Computed values

DFT (r2SCAN) predicts that an O atom (bonded to 4 Zn; 2.97 Å from the defect) at interstitial H (charge -1; as H on metal; nearest metals Zn at 1.6 Å, Zn at 1.9 Å, Zn at 2.4 Å, Zn at 2.4 Å and Zn at 2.9 Å) in amorphous InZnO_x (In/Zn = 1/5) (remark: not checked against measurements; a learned potential made the glass; usually not the lowest form at this charge; without the cell's charged background, about 0.2 eV higher per unit of positive charge; with the core hole its sign may differ) has an initial-state oxygen 1s core-electron binding energy minus its mean value in the film without defects of -0.03 eV and an initial-state contribution to the O 1s binding energy shift, referenced to the same atom with no defect present of 0.19 eV.
DFT-PBEsol predicts that perovskite-type CaTiO3 ((001) film at +3% biaxial strain, space group Pmn21) (remark: not checked against measurements) has a strain-induced energy change ΔE from the zero-stress state of 76.5 meV per formula unit and a mean of the two in-plane principal stresses (tension taken as positive) of 6.5 GPa.
DFT (r2SCAN) gives P42/nmc Hf0.5Zr0.5O2 containing 3.12 cation% Gd, 3.12 cation% Ga and compensating vacancies on 1.56% of O sites (σ = 0, single SQS configuration, Hf15Zr15GdGaO63) (remark: the same calculation in r2SCAN+rVV10 missed its lab check; the tetragonal cell is distorted, and is tetragonal only on average) a tr(ε^S)/3 (static, relative) of 43.5, a smallest principal value of εr^S (static) of 19.4, an intermediate principal low-frequency dielectric constant at constant strain, ionic plus electronic of 42.3 and an ε_max^S (static, largest principal value) of 68.9.
DFT-PBEsol predicts that Cu self-diffusion along the Σ9 (221)[1-10] symmetric tilt grain boundary in fcc Cu (remark: the same calculation in r2SCAN missed its lab check) has an energy of formation of a Cu vacancy of 0.69 eV and a self-interstitial formation energy E_f^SIA of Cu of 0.99 eV.
a collision-limit estimate on PBE0-D3(BJ) predicts that the gas-phase reaction Co(acac)(cod) → Co(cod) + acac (acac: acetylacetonato, cod: 1,5-cyclooctadiene) (remark: not checked against measurements; a ground state's spin is unsure) has a maximum possible log10 k∞ at 200 °C, k∞ in s⁻¹ of -25.8, a maximum possible log10 k∞ at 300 °C, k∞ in s⁻¹ of -17.8 and a maximum possible log10 k∞ at 400 °C, k∞ in s⁻¹ of -12.2.
rev-vdW-DF2 predicts that the band of the bend of SiH bonded to three Si (4 modes per cell) at the reacting site before the step SiH2Cl2(g) → SiHCl2* + H* (at two bonded surface atoms (bare Si and bare Si)) on otherwise H-terminated Si(110) (in-plane cell area of 1.3 nm²) (remark: not checked against measurements) has an infrared intensity per cell for polarization perpendicular to the surface of 2.5 km/mol.
a collision-limit estimate on ωB97M(2)//PBE0-D3(BJ) with Lindemann falloff gives the gas-phase reaction Al(acac)I2 → Al(CH3C(O)CHC(CH2)O)I2 + H (acac: acetylacetonate) (remark: not checked against measurements) a log10 of an upper bound on the rate constant in s⁻¹ at 300 °C, in 100 Pa of N2 of -19.3.
DFT-PBEsol predicts that ZrO2 with the monoclinic P21/c structure, Gd acceptors on 6.25% of the cation sublattice, O-site vacancies (1.56%) providing charge compensation (epitaxial constraint: polar phase (001), biaxial strain -3%, orientation of lowest energy for this phase, 1 SQS, Zr30Gd2O63) (remark: not checked against measurements; the monoclinic phase is strongly distorted) has a smallest of the three pseudocubic lattice parameters of 4.924 angstrom, an intermediate pseudo-cubic cell parameter of 5.104 angstrom and a pseudocubic long-axis length of 5.475 angstrom.